InBN$_2$ [I-42d, No. 122] by HSEsol → electron effective mass m* 0.36 m0
GaAl$_2$In$_2$BP$_6$ [Cm, No. 8] by AK13 → electron effective mass m* 0.51 m0
Cs2SnCl4Br2 [I4/mmm] by r2SCAN+SOC → electron effective mass m* 0.59 m0
La2SeF2Cl2 [R-3m], sheet, 2 layers by r2SCAN+D3(BJ) → electron effective mass m* 0.81 m0
indium(III) sulfide [Pbam, No. 55] by r2SCAN+D3(BJ) → electron effective mass m* 0.20 m0
SrAgAuSnS$_4$ [C2, No. 5] by HSE06 hybrid DFT → electron effective mass m* 0.35 m0
silicon carbide [R3m, No. 160], nanosheet, 2L by rVV10 → electron effective mass m* 0.52 m0
uranyl fluoride [R-3m, No. 166], nanosheet, 3L by SOGGA (remark: doubtful) → electron effective mass m* 8.20 m0
AsSeCl [P3m1, No. 156], nanosheet, 2L by rev-vdW-DF2 → electron effective mass m* 0.28 m0
MgCd$_3$S$_2$Se$_2$ [R3m, No. 160] by AM05 → electron effective mass m* 0.12 m0
KCa$_2$BiO$_5$ [Immm, No. 71] by r2SCAN meta-GGA → electron effective mass m* 0.59 m0
ZnCd7SeTe7 [Pmm2] by r2SCAN meta-GGA → electron effective mass m* 0.09 m0
Th2S2SeH2 [R-3m], sheet, 2 layers by TASK → electron effective mass m* 0.83 m0
BaAgSbSe3 [P21/m] by HISS+SOC → electron effective mass m* 0.28 m0
Ga4Al2PSb5 [R3] by r2SCAN meta-GGA → electron effective mass m* 0.05 m0
CdHgTe2 [P21/c], sheet, 3 layers by GAM → electron effective mass m* 0.15 m0
TlInCdGeSe4 [I222] by rev-vdW-DF2 (remark: doubtful: the gap is so narrow that the bands may be inverted) → electron effective mass m* 0.56 m0
NaSr$_2$O$_6$At [Fm-3m, No. 225] by HSE06 hybrid DFT → electron effective mass m* 0.46 m0
CoRhTe$_2$Br$_2$ [Pm, No. 6] by HISS → electron effective mass m* 0.45 m0
Li$_3$Al$_2$GaO$_6$ [C2/m, No. 12] by AK13 → electron effective mass m* 0.69 m0
Ta$_2$SbO$_7$F [Cmmm, No. 65] by HSE06 hybrid DFT → electron effective mass m* 0.33 m0
Sr4Mg2BiP3 [Cm] by DFT-LDA → electron effective mass m* 0.14 m0
LaCuO3 [P21/c] by DFT (PBEsol) (remark: doubtful) → electron effective mass m* 3.30 m0
Li5AgV2S6Se2 [Cm] by DFT-LDA → electron effective mass m* 2.09 m0